Simulation summary

formula & system & method & remark & result \\
\hline
bare ($\bar{1}$11) surface of monoclinic HfO$_2$ & F atom (bonded to Cl, and to Hf of the surface; F-Cl 1.93 Å, F-surface Hf 2.20 Å) of intact adsorbed ClF3, coverage 0.76 per nm² & r2SCAN ΔSCF on r2SCAN+rVV10 geometries & not checked against measurements; at best metastable, as a reacted form is lower & initial-state part of the F 1s shift (relative to F bonded to Cl in gaseous ClF3, 1.71 Å from its heavy neighbour) -0.17 eV \\
clean p(2×2)-reconstructed Si$_{0.5}$Ge$_{0.5}$(100) surface with asymmetric dimers & F atom (in F5W; bonded to W; F-W 1.86 Å) of reacted WF6 (split into F5W (on Ge and Si) and F (on Si)), coverage 0.82 per nm² & r2SCAN ΔSCF on r2SCAN+rVV10 geometries & not checked against measurements; one random arrangement of the alloy; other products may be lower & initial-state contribution to the F 1s core-level shift relative to F bonded to W in gas-phase WF$_6$ -1.28 eV \\
bare wurtzite ZnO(10-10) & F atom (in ClF2; bonded to Cl, and to Zn of the surface) of reacted ClF3 (split into ClF2 (on O and Zn) and F (on Zn)), coverage 0.75 per nm² & r2SCAN ΔSCF on r2SCAN+rVV10 geometries & not checked against measurements; other products may be lower & F 1s CLS, initial-state component, relative to F bonded to Cl in ClF$_3$(g), 3-atom mean -1.19 eV \\
amorphous Si$_3$N$_4$ terminated with 4.3 F and 4.3 NH per nm² & F atom (in F5W; bonded to W; one of 5 alike) of reacted WF6 (split into F5W (on N) and F (on Si)), coverage 0.86 per nm² & r2SCAN ΔSCF on r2SCAN+rVV10 geometries & not checked against measurements; one small patch, and a learned potential made the glass; the surface is metastable, as it has a lower form; other products may be lower & initial-state contribution to the F 1s core-level shift relative to F bonded to W in gas-phase WF$_6$ -1.31 eV \\